{"compound": "C", "space_group": "Fd-3m", "system": "Al on C's site next to Al on C's site, charge +1, spin 1/2, about Cs symmetry, nucleus: Al with 6 C at 1.86 to 2.30 Å and 1 Al at 2.19 Å, part of the defect, 1.94 Å from the atom with the most spin", "method": "HSE", "²⁷Al nuclear quadrupole coupling constant (NQCC) [MHz]": -14.6, "quadrupole asymmetry parameter": 0.31, "N↑ − N↓ in the atom's Voronoi cell [electrons]": 0.051, "Ns↑ − Ns↓ in the atom's PAW sphere [electrons]": -0.007, "spin-up minus spin-down p occupation in the atom's PAW sphere [electrons]": 0.032, "d contribution to the site's PAW-sphere spin magnetisation [electrons]": 0.031}
{"compound": "otherwise H-saturated 4H-SiC(0001)", "system": "reaction H2O(g) → OH* + H* (dissociative adsorption) at two neighbouring top atoms (bare Si and bare Si), 0.98 nm² simulation cell", "method": "ωB97M-V//r²SCAN+rVV10", "remark": "not checked against measurements; its electronic state is in doubt", "energy of reaction, from isolated reactants to product [eV]": -4.59}
{"compound": "m-hafnium(IV) oxide", "system": "complex of a S substitutional on O and a Sr substitutional on Hf, charge +2, at a 3-fold site of O, C1 symmetry, atom: the defect's S, with 2 O, 4 Hf and 1 Sr as neighbours", "method": "r²SCAN", "highest single-atom vibrational wavenumber with all other atoms frozen [cm-1]": 551, "ν̃_E (intermediate-stiffness axis, all other atoms fixed) [cm-1]": 459, "Einstein wavenumber along the softest principal axis (all other atoms fixed) [cm-1]": 405}
{"compound": "the aqueous equilibrium [Sc(C2H5NO2)(OH)(H2O)4]²⁺ ⇌ [Sc(C2H4NO2)(OH)(H2O)4]⁺ + H⁺", "system": "ligand, in any protonation state: glycinate", "method": "r²SCAN-D4/SMD//B3LYP-D4 with 12 explicit outer waters", "remark": "the same calculation in ωB97M-V/SMD missed its lab check; the method's mean absolute error on like measurements is 2.6 log units", "negative base-10 logarithm of the acid dissociation constant at 25 °C": 4.3}
{"compound": "amorphous indium-zinc oxide (2:1 In:Zn)", "system": "In atom (bonded to 6 O at 2.10 to 2.35 Å), defect-free, melt-quenched sample 7", "method": "LAK on r²SCAN geometries", "remark": "such values missed their lab check, which had only other elements; a learned potential made the glass", "C_Q(¹¹⁵In) [MHz]": -245}
{"compound": "HfSiO4", "space_group": "I41/amd", "system": "La on Hf's site next to interstitial H, charge +1, spin 1/2, about C1 symmetry, nucleus: Si with 4 O at 1.61 to 1.66 Å, 2.83 Å from the atom with the most spin", "method": "PBEsol on HSE06 geometries", "remark": "the defect's images may have set the spin's place; the isotropic part lacks core polarization", "²⁹Si a_iso [MHz]": 11.3, "²⁹Si dipolar hyperfine coupling T (A∥ = a_iso + 2T) [MHz]": -0.49}
{"compound": "α-quartz SiO2", "space_group": "P3221", "system": "P on Si's site next to a vacancy of Si, net spin 1 μB at charge -2 and 0 μB at charge -3, in a metastable form at charge -2", "method": "HSE", "remark": "one charge is never the lowest (negative U); an unsure charge correction; such values missed their lab check", "structural relaxation energy of the q = -2 state from the atomic positions of the q = -3 state [eV]": 1.15, "SHR in charge state -2, from the geometry of charge state -3": 33, "accepting-mode phonon energy ħΩ for charge state -2, along the -2/-3 configuration coordinate [meV]": 27, "structural relaxation energy of the q = -3 state from the atomic positions of the q = -2 state [eV]": 1.42, "SHR in charge state -3, from the geometry of charge state -2": 40, "accepting-mode phonon energy ħΩ for charge state -3, along the -2/-3 configuration coordinate [meV]": 29}
{"compound": "bilayer of GaSe-type GaInTe2 (Te-Ga-In-Te from the bottom) in AbbA CaaC stacking", "system": "stacking listed bottom to top, anions in uppercase", "method": "rev-vdW-DF2 with spin-orbit coupling", "remark": "not checked against measurements", "calculated bandgap [eV]": 0.67}